1. trigonal LaYCCl2 [P3m1]: HSE06+D3 formation energy from the elements -1.7 eV atom⁻¹